NH2/NH-terminated β-Si3N4(0001) with 6.0 NH2 nm⁻² and 6.0 NH nm⁻², surface N atom (bonded to 2 H, and to C of the adsorbate; 1.7 Å above the adsorbate-free surface's top heavy atom) beside reacted MeCHO (turned into C2H6NO (with NH2 from the slab, on Si)), θ = 0.67 nm⁻²
functional: r²SCAN on r²SCAN+rVV10 geometries
remark: other products may be lower
Bader charge of N (ground state): -1.20 e
Bader charge of N (with the core hole, counting its charge): -1.21 e

pristine Mo(110), N atom (bonded to 2 C and Hf) of intact adsorbed Hf(NMe2)4, θ = 0.89 nm⁻²
functional: r²SCAN on r²SCAN+rVV10 geometries
Bader charge of N (ground state): -1.28 e

amorphous SiO2 with a surface OH density of 4.1 nm⁻², N atom (in C4H12N2Sn; bonded to 2 C and Sn) of the adsorbed product of the step O-H* + O-Sn(NMe2)3* → (O)2Sn(NMe2)2* + HNMe2 (earlier: Sn(NMe2)4 binds at O-H and loses NMe2 as HNMe2), θ = 0.69 nm⁻²
functional: r²SCAN on r²SCAN+rVV10 geometries
remark: one small patch, and a learned potential made the glass; the surface is metastable, as it has a lower form; the product may have lower forms
Bader charge of N (ground state): -1.22 e
Bader charge of N (with the core hole, counting its charge): -1.15 e
adsorbate's gain of Bader electrons with the core hole (which overstates the charge transfer): 0.18

bare Al(111), N atom (in C6H18HfN3; bonded to 2 C and Hf, and to Al of the surface) of the adsorbed product of the step Hf(NMe2)4 → Hf(NMe2)3* + NMe2*, coverage 0.91 per nm²
functional: r²SCAN on r²SCAN+rVV10 geometries
remark: the product may have lower forms
Bader charge of N (ground state): -1.45 e
Bader charge of N (with the core hole, counting its charge): -1.31 e
adsorbate's gain of Bader electrons with the core hole (which overstates the charge transfer): 0.58

wurtzite gallium nitride, Ga interstitial paired with P replacing N, charge +1, atom: N with 5 Ga at 1.99 to 2.18 Å, 2.2 Å from the defect
functional: r2SCAN
Bader charge of N (ground state): -1.62 e
change in the Bader charge of N (from the perfect crystal): -0.01 e

hydroxylated monoclinic ZrO2(-111) surface (4.5 bridging OH/nm²), N atom (in C7H12HfNO; bonded to 2 C and Hf, and to Zr of the surface) of the adsorbed product of the step O-Hf(C5H5)(NMe2)2* + H2O → O-Hf(C5H5)(NMe2)(OH)* + HNMe2 (earlier: HfCp(NMe2)3 binds at O-H and loses NMe2 as HNMe2), θ = 0.75 nm⁻²
functional: r²SCAN on r²SCAN+rVV10 geometries
remark: the product may have lower forms
Bader charge of N (ground state): -1.30 e
Bader charge of N (with the core hole, counting its charge): -1.21 e
adsorbate's gain of Bader electrons with the core hole (which overstates the charge transfer): 0.21

hydroxylated (-111) face of monoclinic-phase HfO2 bearing 2.3 terminal and 2.3 bridging OH groups per square nanometer, N atom (in C8H25N4Sn; bonded to H, 2 C and Sn; donating an H bond to O) of reacted Sn(NMe2)4 (turned into C8H25N4Sn (with H from the slab, on Hf and O)), θ = 0.76 nm⁻²
functional: r²SCAN on r²SCAN+rVV10 geometries
remark: other products may be lower
Bader charge of N (ground state): -1.19 e
Bader charge of N (with the core hole, counting its charge): -1.20 e
adsorbate's gain of Bader electrons with the core hole (which overstates the charge transfer): 0.17

bare NiAl (110) substrate, N atom (bonded to 2 C and Si, and to Al of the surface) of intact adsorbed SiH2(NMe2)2, θ = 1.08 nm⁻²
functional: r²SCAN on r²SCAN+rVV10 geometries
Bader charge of N (ground state): -1.62 e
Bader charge of N (with the core hole, counting its charge): -1.38 e
adsorbate's gain of Bader electrons with the core hole (which overstates the charge transfer): 0.59

clean Si(100)-p(2×2) surface with asymmetric dimers, N atom (bonded to 3 Si, and to Si of the surface) of intact adsorbed trisilylamine, θ = 0.85 nm⁻²
functional: r²SCAN on r²SCAN+rVV10 geometries
remark: at best metastable, as a reacted form is lower
Bader charge of N (ground state): -2.35 e
Bader charge of N (with the core hole, counting its charge): -1.81 e
adsorbate's gain of Bader electrons with the core hole (which overstates the charge transfer): 0.29

gaseous (tert-butylimido)tris(dimethylamido)tantalum (Ta(NtBu)(NMe2)3), N atom (bonded to 2 C and Ta; one of 3 alike), single molecule in vacuum
functional: r²SCAN on r²SCAN+rVV10 geometries
Bader charge of N (ground state): -1.29 e
Bader charge of N (with the core hole, counting its charge): -1.19 e

AlN(0001) with NH3 adsorbed on a quarter of the first-layer Al atoms and NH2 on all the others, surface N atom (bonded to 2 H and Al; accepting 3 H bonds from N, donating an H bond to N; level with the adsorbate-free surface's top heavy atom) beside reacted HF (split into F (on Al) and H (on N)), θ = 1.00 nm⁻²
functional: r²SCAN on r²SCAN+rVV10 geometries
remark: the slab has an unscreened polarization field; other products may be lower
Bader charge of N (ground state): -1.60 e
Bader charge of N (with the core hole, counting its charge): -1.39 e

pristine Cu(111), N atom (bonded to 2 H and N, and to Cu of the surface; one of 2 alike) of intact adsorbed N2H4, θ = 1.14 nm⁻²
functional: r²SCAN on r²SCAN+rVV10 geometries
Bader charge of N (ground state): -0.81 e
Bader charge of N (with the core hole, counting its charge): -0.99 e
adsorbate's gain of Bader electrons with the core hole (which overstates the charge transfer): 0.59

bare TiN (100) substrate, surface N atom (bonded to 5 Ti, and to Al of the adsorbate; 0.1 Å above the adsorbate-free surface's top heavy atom) beside intact adsorbed AlMe3, θ = 0.86 nm⁻²
functional: r²SCAN on r²SCAN+rVV10 geometries
Bader charge of N (ground state): -2.00 e
Bader charge of N (with the core hole, counting its charge): -1.63 e

bare C54-TiSi2(001), N atom (bonded to 2 C and Hf, and to Ti of the surface; one of 2 alike) of intact adsorbed Hf(NMe2)4, coverage 0.64 per nm²
functional: r²SCAN on r²SCAN+rVV10 geometries
remark: the thin slab distorts; the surface is metastable, as it has a lower form
Bader charge of N (ground state): -1.31 e
Bader charge of N (with the core hole, counting its charge): -1.22 e
adsorbate's gain of Bader electrons with the core hole (which overstates the charge transfer): 0.53

hydroxylated α-Al2O3(0001) surface with 15.3 bridging OH groups per nm², N atom (bonded to 2 C and Zr; accepting an H bond from O; one of 4 alike) of intact adsorbed Zr(NEtMe)4, θ = 0.73 nm⁻²
functional: r²SCAN on r²SCAN+rVV10 geometries
Bader charge of N (ground state): -1.27 e
Bader charge of N (with the core hole, counting its charge): -1.21 e
adsorbate's gain of Bader electrons with the core hole (which overstates the charge transfer): 0.11
range of the initial-state N 1s shifts over the like atoms (highest less lowest): 0.53 eV

an extra N atom in amorphous Ti42Si8N50, in one cell, at the highest saddle of the easiest endless path, with nearby atoms N 1.39, Ti 2.02, Ti 2.02, Ti 2.13, Ti 2.17 Å away
functional: r2SCAN
remark: a learned potential made the glass
Bader charge of N: -1.17 e
rough partial volume of N: 9.8 Å³
largest displacement of a host atom (one of N): 0.88 Å